DFT results

Formula; Space group; System; Theory; Remark; Result
Mg2BeTeSe2; P3m1; -; r2SCAN+rVV10; -; total magnetic moment per atom 0.00 μB/atom
rhombohedral tricalcium silicate; -; -; r2SCAN meta-GGA; -; computed smallest direct gap 3.82 eV
BaGeO2; Cmcm, no. 63; -; r2SCAN meta-GGA; -; bulk modulus K 60 GPa
zirconium sulfide Zr9S; Fddd, no. 70; -; r2SCAN meta-GGA; -; ΔEf -0.28 eV per atom
ScAlTeO6; P312, no. 149; temperature: 300; r2SCAN meta-GGA; -; "lattice thermal conductivity along [001] at 300 K obtained by solving the BTE with r2SCAN force constants 11.58 W/(m K); r2SCAN gain in phonon thermal conductivity at 300 K with all elements monoisotopic 1.6 %"
intermetallic AgZn3(0001) slab; P63/mmc, no. 194; -; r2SCAN meta-GGA; -; E_surf 0.88 J/m²
cobalt aluminum oxide CoAlO3; R3c, no. 161; no spin; r2SCAN+U; -; volume 8.5 Å³/atom
Sc4CO3(100) slab; Pm-3m, no. 221; -; r2SCAN meta-GGA; -; E_surf 1.26 J/m²
BaCu2GeTe4; P3121; temperature: 600, bands: hse06, carriers: electrons, doping: 19; strained cells' levels (r2SCAN, without spin-orbit coupling); -; conduction-band deformation potential 2.0 eV
zinc-blende beryllium polonide; -; -; r2SCAN+rVV10; -; volume 25.0 Å³/atom
intermetallic LiLaMg2; Cmcm, no. 63; -; r2SCAN meta-GGA; -; "r2SCAN superconducting coherence length in the clean limit 591 nm; clean-limit London penetration depth (r2SCAN) 93 nm; twice the first moment of the Eliashberg function α²F(ω) 127 meV²; Allen-Dynes logarithmic average frequency ωln calculated with the r2SCAN functional 9.8 meV"
CdIn2SiAs4; I-42m, no. 121; -; r2SCAN+rVV10; -; bulk modulus K 65 GPa
beryllium molybdenum oxide Be2MoO4; Pnma, no. 62; temperature: 300; r2SCAN meta-GGA; without scattering by spins; direction-averaged phonon thermal conductivity of the isotopically pure crystal at 300 K from the Boltzmann transport equation with r2SCAN 5.39 W/(m K)
ordered Sr0.5Ca0.5SnO3; Pmc21, no. 26; -; r2SCAN meta-GGA; -; "electron-phonon coupling strength calculated with r2SCAN for 0.05 added electrons per atom 0.41; logarithmic average phonon frequency ω_log at a doping of 0.05 electrons per atom in r2SCAN 37.7 meV; Tc (anisotropic, r2SCAN, 0.05 e⁻/atom doping) 1.7 K; r2SCAN-calculated critical temperature for superconductivity at an electron doping level of 0.05 per atom 1.8 K"
platinum indium arsenide Pt5InAs; P4/mmm, no. 123; -; phonons alone in r2SCAN, at 300 K; -; electron mean free path λ at 300 K (r2SCAN) 32.0 nm
GaGe3Si4; Pmm2; -; r2SCAN, with independent particles; -; "imaginary refractive index k of the film at 365 nm 1.91; refractive index n of the film at 365 nm 4.71"